## ZrNiBi (F-43m), (110) surface, 11.0 Å film
DFT-HSE06 results
density of states within about 0.2 eV of the Fermi level: 0.373 states/eV per atom

## Ta3C2(11-20) surface (R-3m), 9.4 Å slab
DFT-PBEsol results
density of states within about 0.2 eV of the Fermi level: 0.590 states/eV per atom

## BaPdGeSi2 (I4mm), (100) surface, 4.4 Å film
DFT-HSE06 results
remark: doubtful
density of states within about 0.2 eV of the Fermi level: 0.399 states/eV per atom

## W5V2 (C2/m)
r2SCAN+SOC results
density of states within about 0.2 eV of the Fermi level: 0.419 states/eV per atom

## Zr3Te, (110) surface slab, thickness of about 10 Å, with substitution of the outermost Te by Se
LDA (VWN) results
density of states within about 0.2 eV of the Fermi level: 1.226 states/eV per atom

## Zr6Al2P (P-62m)
DFT-PBEsol results
density of states within about 0.2 eV of the Fermi level: 1.043 states/eV per atom
shear modulus (Hill average): 57.69 GPa
Young's modulus (Hill average): 149.1 GPa
elastic constant C11: 199.7 GPa
elastic constant C12: 75.03 GPa
elastic constant C13: 88.52 GPa

## NbMo2Al8, (100) film, about 14 Å thick (on the ordered crystal's own axes), with Co for the outermost Al
DFT-PBEsol results
density of states within about 0.2 eV of the Fermi level: 0.552 states/eV per atom
spin polarisation near the Fermi level: 2.63 %
largest spin moment on one atom: 0.950 μB

## MgScCu2 (P63/mmc), (10-10) surface, 11.4 Å film
DFT (LDA) results
density of states within about 0.2 eV of the Fermi level: 0.760 states/eV per atom

## SnPd2Pt2 (C2/m)
r2SCAN+SOC results
density of states within about 0.2 eV of the Fermi level: 0.555 states/eV per atom

## Ag4LaMg5(101) surface (P4/mmm), 9.7 Å slab
DFT-HSE06 results
density of states within about 0.2 eV of the Fermi level: 0.442 states/eV per atom

## Nb4W2Mo3 (P-3m1), (11-20) surface, 4.5 Å film
DFT-HSE06 results
density of states within about 0.2 eV of the Fermi level: 1.107 states/eV per atom

## AlPt8 (I4/mmm)
DFT-r2SCAN results
density of states within about 0.2 eV of the Fermi level: 0.855 states/eV per atom

## PtIrYSi2(100) surface (P4/nmm), 8.2 Å slab
r2SCAN+D3(BJ)-ATM results
density of states within about 0.2 eV of the Fermi level: 0.497 states/eV per atom

## GaHf6P2 (P-62m)
DFT-HSE06 results
density of states within about 0.2 eV of the Fermi level: 0.202 states/eV per atom

## TiAu9 (C2/m), (010) surface, 6.0 Å film
HSEsol results
density of states within about 0.2 eV of the Fermi level: 0.356 states/eV per atom

## ZrHf3C2N2 (C2/m)
DFT (LDA) results
density of states within about 0.2 eV of the Fermi level: 0.239 states/eV per atom

## WTiP2(10-10) surface (P-3m1), 11.0 Å slab
DFT-PBEsol results
density of states within about 0.2 eV of the Fermi level: 0.734 states/eV per atom

## TaZrHf2Se8 (Pm), 2D form, 1L
rev-vdW-DF2 results
density of states within about 0.2 eV of the Fermi level: 0.316 states/eV per atom

## ScIBr (P21/m), sheet, 2 layers
r2SCAN+D3(BJ) results
remark: doubtful: the cells may differ in a second way, such as a distortion that only some of them made, so their differences needn't come from the stated change
density of states within about 0.2 eV of the Fermi level: 0.723 states/eV per atom

## NiIrCr (P2_1/m)
DFT-PBEsol results
density of states within about 0.2 eV of the Fermi level: 0.802 states/eV per atom
shear modulus (Hill average): 136.9 GPa
Young's modulus (Hill average): 357.1 GPa
Poisson's ratio (Hill average): 0.304
longitudinal speed of sound in a polycrystal: 5.869 km/s
transverse speed of sound in a polycrystal: 3.113 km/s

## Pt6IrFe(100) surface (I4/mmm), 5.8 Å slab
DFT-r2SCAN results
density of states within about 0.2 eV of the Fermi level: 1.209 states/eV per atom
spin polarisation near the Fermi level: 1.80 %
largest spin moment on one atom: 3.588 μB

## Ir2YO6 (P-31m)
DFT (LDA) results
remark: not the ground state
density of states within about 0.2 eV of the Fermi level: 1.232 states/eV per atom
largest spin moment on one atom: 0.004 μB

## Sn2AuPdLa(010) surface (P2_1/m), 9.2 Å slab
EV93 results
density of states within about 0.2 eV of the Fermi level: 0.578 states/eV per atom

## PdCo2Ti2 (P4/mbm)
DFT-PBEsol results
density of states within about 0.2 eV of the Fermi level: 0.927 states/eV per atom